DFT results

planar-constrained hexagonal h-GaN with 16.7% of the cations replaced by Mg and 16.7% by Hf, clamped to the wurtzite phase's (0001) plane at 0% biaxial strain, one quasi-random Ga32Mg8Hf8N48 cell; r2SCAN+rVV10; volume per cation site: 22.68 Å³; c/a ratio: 1.487; mean in-plane stress (positive if tensile): -19.3 GPa
Mg-doped wurtzite ZnS with Mg on 16.7% of cation sites, stress-free, one quasi-random Zn40Mg8S48 cell; r2SCAN+rVV10; volume per cation site: 39.75 Å³; c/a ratio: 1.637; mean internal parameter u: 0.3748
antipolar orthorhombic (Pbca) HfO2 with Ti on 6.25% of the cation sites, clamped to the polar phase's (001) plane at 0% biaxial strain, in its own lowest orientation, one quasi-random Hf30Ti2O64 cell; r2SCAN+rVV10; volume per cation site: 32.47 Å³; mean in-plane stress (positive if tensile): -0.7 GPa
wurtzite ZnO with Be on 25% of the cation sites, (0001) film at -3% biaxial strain, one quasi-random Zn36Be12O48 cell, lowest unconstrained path found for polarization reversal in 48 formula units; r2SCAN+rVV10; volume per cation site (at the transition state): 20.77 Å³; c/a ratio (at the transition state): 1.784; calculated band gap (at the transition state): 2.00 eV